Computed values

When SmNiB4 [No. 65] is calculated with DFT (r2SCAN), the ρ(300 K) is 28.8 uOhm cm.
When Y2Cu3Ga5 [No. 99] is calculated with DFT (r2SCAN), the ρ(300 K) is 17.1 uOhm cm.
We ran DFT (r2SCAN) on HfBeBC [No. 164] and found that its ρ(300 K) is 27.2 uOhm cm.
When YSc7O4 [No. 160] is calculated with DFT (r2SCAN), the ρ(300 K) is 105.9 uOhm cm.